According to DFT-HSE06, a Si atom (bonded to 1 H at 1.44 Å and 3 O at 1.60 to 1.64 Å; bonded to the added H; 3.0 Å into the amorphous SiO2 from the interface) at interstitial H (charge -1; 2.5 Å into the amorphous SiO2 from the interface) in a stack of amorphous ZrO2/amorphous SiO2 heterostructure (remark: one small model of the interface) has an IAO partial charge on Si in the ground state of 1.55 e.

According to DFT-HSE06, a Si atom (bonded to 3 O at 1.53 to 1.56 Å; 2.0 Å from the defect's centre; 5.8 Å into the amorphous SiO2 from the interface) at an O vacancy (charge +2; 5.8 Å into the amorphous SiO2 from the interface) in a stack of orthorhombic Hf0.5Zr0.5O2(100) on amorphous SiO2 (remark: one small model of the interface; the alloy is an ordered stand-in) has an IAO partial charge on Si in the ground state of 1.91 e.

At the DFT-HSE06 level, a Si atom (bonded to 4 Si at 2.33 to 2.36 Å; 2.6 Å from the defect's centre; 7.9 Å into the Si from the other interface) at interstitial H (charge -1; 8.5 Å into the Si from the interface) in a stack of Si(111) with an overlayer of SiO2 (remark: one small model of the interface) shows an IAO partial charge on Si in the ground state of -0.01 e.

At the DFT-HSE06 level, a Si atom (bonded to 1 O at 1.69 Å, 1 S at 2.04 Å, 1 Si at 2.31 Å and 1 Ge at 2.32 Å; bonded to the added S; 0.7 Å into the Si0.75Ge0.25 from the Si0.75Ge0.25/SiO2 interface at the channel's upper face) at a Si dangling bond (backed by one Ge, one O and one Si) with added S (charge -1; 0.2 Å into the Si0.75Ge0.25 from the Si0.75Ge0.25/SiO2 interface at the channel's upper face) in a stack of HfO2/SiO2 gate stack on Si0.75Ge0.25(001) biaxially strained to Si (remark: one small model of the interface; the alloy is an ordered stand-in) shows an IAO partial charge on Si in the ground state of 0.75 e.

At the DFT-HSE06 level, a Si atom (bonded to 3 Si at 2.33 to 2.35 Å and 1 Ge at 2.38 Å; 3.0 Å from the defect's centre; 0.7 Å into the Si0.5Ge0.5 from the interface) at interstitial H (charge +1; at the interface) in a stack of pseudomorphic Si0.5Ge0.5 layer on the Si(001) substrate (remark: one small model of the interface) shows an IAO partial charge on Si in the ground state of 0.01 e.